DFT results

DFT-r2SCAN gives a neutral nitrogen monovacancy in titanium tungsten nitride Ti2W7N10 (space group I4/mmm, no. 139) a change of the net moment by a vacancy of 0.00 μB.

r²SCAN+rVV10 gives the scandium chromium telluride ScCr5Te9 (space group P6_322, no. 182) a shear modulus of 31 GPa and a Young's modulus of 78 GPa.